[r2SCAN+rVV10] BiY₂O₂ in I4/mmm, (001) slab: surface energy per unit area = 1.18 J/m^2
[r2SCAN+rVV10] SbAsSe₃ in Pnma, (100) slab: surface energy per unit area = 0.22 J/m^2
[r2SCAN+rVV10] PtGd in Pnma, (101) slab: surface energy per unit area = 1.46 J/m^2
[RPBE] Sn₂Cu₅Te₇ in C2, (112) slab: surface energy per unit area = 0.21 J/m^2
[r2SCAN] Sn₆PdSr₂ in Cmce, (203) slab: surface energy per unit area = 0.73 J/m^2
[r2SCAN] Ga₃ZnTi₅ in P6₃/mcm, (0001) slab: surface energy per unit area = 1.90 J/m^2
[r2SCAN] Mg16Ti7GeO32 in C2, (001) surface: surface energy per unit area = 1.25 J/m^2
[r2SCAN] Bi₂Ba₃O₈ in R3̄m, (112̄0) slab: surface energy per unit area = 0.55 J/m^2
[r2SCAN+rVV10] Te₁₇Se₁₂ in P1, (011̄) slab (remark: may be polar): surface energy per unit area = 0.20 J/m^2
[r2SCAN+rVV10] SrLi₂GeSe₄ in I4̄2m, (100) slab: surface energy per unit area = 0.52 J/m^2
[r2SCAN] BeDyCsTe₃ in Cmcm, (110) slab: surface energy per unit area = 0.28 J/m^2
[r2SCAN] Pt₂SeS in P4̄m2, (100) slab: surface energy per unit area = 0.95 J/m^2
[r2SCAN] Cu₂Zr₂Si₃ in Cmcm, (112) slab: surface energy per unit area = 1.34 J/m^2
[r2SCAN] MoTaB in Cmcm, (041) slab: surface energy per unit area = 3.45 J/m^2
[r2SCAN+rVV10] AgSbS in Pnma, (201) surface: surface energy per unit area = 0.44 J/m^2
[r2SCAN] Ag3CdIn in P21/m, (10-2) surface: surface energy per unit area = 0.75 J/m^2
[r2SCAN+rVV10] CS₂ in Cmce, (113) slab: surface energy per unit area = 0.11 J/m^2
[r2SCAN] Ga₇CuPr₂ in P4mm, (113) slab: surface energy per unit area = 0.92 J/m^2
[r2SCAN+rVV10] Al₂Fe₃Ge in P6₃/mmc, (101̄3) slab: surface energy per unit area = 1.97 J/m^2
[r2SCAN] FeV₂Ge in P4₂/mmc, (110) slab: surface energy per unit area = 2.10 J/m^2
[r2SCAN] AlRh₆Ti₅ in Immm, (011) slab: surface energy per unit area = 2.32 J/m^2
[r2SCAN] Bi₈Pd₈HfY₇ in F4̄3m, (210) slab: surface energy per unit area = 1.10 J/m^2
[r2SCAN] LaNiGa in P21/c, (11-1) surface, no spin: surface energy per unit area = 1.19 J/m^2
[r2SCAN+U] MgCu₂O₄ in I4₁/amd, (103) slab: surface energy per unit area = 1.09 J/m^2
[r2SCAN+rVV10] Ru₄Fe₂Y₃ in P1̄, (001) slab: surface energy per unit area = 2.09 J/m^2
[r2SCAN] Y₂CaGe₄O₁₂ in P4/nbm, (221) slab: surface energy per unit area = 1.22 J/m^2
[r2SCAN] TaHfScO₆ in P321, (112̄1) slab: surface energy per unit area = 1.43 J/m^2
[r2SCAN+rVV10] HgAg₂GeTeSe₃ in Cm, (001) slab: surface energy per unit area = 0.35 J/m^2
[r2SCAN] ThNi2P2 in P4/nmm, (111) surface, no spin: surface energy per unit area = 1.29 J/m^2
[r2SCAN+rVV10] η-Hf3N2 in R-3m, (01-18) surface: surface energy per unit area = 2.50 J/m^2
[r2SCAN] FeB-type TiSi in Pnma, (001) slab: surface energy per unit area = 2.00 J/m^2
[r2SCAN] Ga₃Zr₁₀Sb₃ in P6̄2m, (101̄0) slab: surface energy per unit area = 1.60 J/m^2